Calculated properties

Calculations on diethyl sulfide adsorbed on methyl-terminated amorphous SiO2 with residual OH (2.8 Si-CH3 and 1.4 OH per nm²), a model of SiOCH (surface cell area 1.45 nm²) with optB88-vdW//r2SCAN+rVV10 (remark: not checked against measurements; one patch of a glass that a learned potential made; the slab may have a lower form) yield a molecular adsorption energy (negative if bound) of -0.94 eV.